Simulation summary

C14H8Mn2MoN12 (space group P-1) by r²SCAN+rVV10 -> ⟨V$_{Bader}$⟩(Mn) 12.2 Å3, ⟨V$_{Bader}$⟩(Mo) 10.4 Å3, ⟨V$_{Bader}$⟩(C) 9.9 Å3, ⟨V$_{Bader}$⟩(N) 18.8 Å3, ⟨V$_{Bader}$⟩(H) 5.5 Å3
ScHf2Zr3 (space group P-62m) by r²SCAN -> ⟨V$_{Bader}$⟩(Sc) 13.4 Å3, ⟨V$_{Bader}$⟩(Hf) 27.6 Å3, ⟨V$_{Bader}$⟩(Zr) 23.3 Å3